First-principles data

formula; space group; method; result
monoclinic CdS2Zn; Cm; r²SCAN; "mh* (∥ b) 0.43 mₑ; hole effective mass at 25 degrees from the direction perpendicular to the ab plane 0.93 mₑ; [10−1] hole mass 1.8 mₑ"
TiNb2Al2; P4/mbm; r²SCAN; "NN Al–Al separation 2.50 Å; NN Nb–Al separation 2.63 Å; NN Ti–Al separation 2.77 Å"